{"formula": "Nd2MnO4", "sg": "I4/mmm, no. 139", "case": "on the lattice of Nd2CuO4", "xc": "PBE", "⟨dNN⟩ [Å]": 2.164, "⟨dNN⟩ (Mn site, 4-fold coordination) [Å]": 1.975}